DFT results

HSE06@PBE gives TaNbO5 (Pm) a computed smallest direct gap of 4.269 eV. GFN1-xTB (tight binding) predicts that Al8P5As3 (Pm) (remark: without LO-TO splitting) has a top optical phonon of 402 cm-1. DFT (LDA) predicts that Sn2Si3 (R-3m) has a volume of 24.4 Å³/atom. DFT-PBE gives Sc2InAl2N5 (R-3m) (+1.5% shear strain between [11-20] and [1-100]) a mean distance to the nearest neighbour of 2.154 Å, a shortest distance from N to its first shell of neighbours of 2.091 Å and a longest distance from N to its first shell of neighbours of 2.315 Å. PET-OMAD-S (machine-learned potential) gives Li2Sn2C3 (R3m) (+1.6% (0001) biaxial strain) an energy relative to the unstrained cell of 4.571 meV/atom and a mean in-plane stress, positive in tension of 3.237 GPa. DFT (LDA) predicts that AgInAsCl (P3m1) (-1% (0001) biaxial strain) has a volume of 26.2 Å³/atom. revPBE+D3(BJ) gives PbSnBi2 (R3m) (under 2 GPa) (remark: doubtful: it relaxed to a cell whose proportions differ from the given one's by over 8%) a density of states within about 0.2 eV of the Fermi level of 0.615 states/eV per atom and a mean Fermi velocity of 8.723 10⁵ m/s. DFT-PBEsol gives MnFeP2 (Pmn2_1) (applied [001]–[100] shear of +4.5%) a mean distance to the nearest neighbour of 2.222 Å, a shortest distance from Mn to its first shell of neighbours of 2.221 Å and a longest distance from Mn to its first shell of neighbours of 2.324 Å. DFT-PBEsol gives ZrW2N3 (I4/mmm) (in the unit cell of ZrTi2N3) a mean distance to the nearest neighbour of 2.114 Å and a mean distance from the W site to its 6 nearest neighbours of 2.159 Å. DFT (r2SCAN) gives MoZrS4 (Cmmm) (under 3 GPa) a computed band gap of 0.00 eV. r2SCAN+rVV10 gives TiVS4 (P-3m1) a computed band gap of 0.00 eV. Tersoff (force field) gives ZnO (F-43m) (+2% biaxial strain in the (111) plane, other dimensions held) an energy relative to the unstrained cell of 9.289 meV/atom and a mean in-plane stress, positive in tension of 6.064 GPa. DFT (LDA) predicts that WRh (P-6m2) has a volume of 14.3 Å³/atom. GFN1-xTB (tight binding) predicts that SbB3N4 (Pmm2) has a lowest optical phonon at the zone centre (negative if imaginary) of -127.4 cm⁻¹. HSE06@PBE gives Ca3SnI8 (P3m1) (+1% (0001) biaxial strain) a computed band gap of 2.71 eV. MACE-MPA-0 (machine-learned potential) gives Si3C (P-4m2) (remark: doubtful: it relaxed to a cell whose proportions differ from the given one's by over 8%) a lowest optical phonon at the zone centre (negative if imaginary) of 187.4 cm⁻¹. DFT (r2SCAN) predicts that LuGa2AlS6 (R3) has a volume of 19.5 Å³/atom. SevenNet-0 (machine-learned potential) predicts that Li2CdZnF6 (R3) (+2.4% uniaxial strain along [11-20], other dimensions held) has an energy relative to the unstrained cell of 2.028 meV/atom and a uniaxial stress, positive in tension of 2.236 GPa. PBE+D3(BJ) gives Be3MgO4 (I-42m) an energy of formation of -2.68 eV/atom. DFT-PBE gives MgGaAlO4 (Imma) a computed smallest direct gap of 3.748 eV. DFT-PBE gives GaAlN2 (Pmn21) (+1.6% biaxial strain in the (001) plane, other dimensions held) a mean electron mass of 0.23 m_e. DFT-PBE gives YScInN3 (P3m1) (+3% (0001) biaxial strain, out-of-plane dimension fixed) an energy relative to the unstrained cell of 29.37 meV/atom and a mean in-plane stress, positive in tension of 11.21 GPa. MACE-MPA-0 (machine-learned potential) predicts that Ni9In3C (P4/mmm) has an energy of formation of -0.06 eV/atom. DFT-PBE predicts that SnC (P6_3mc) has a hole mass (harmonic mean over directions) of 0.183 m_e.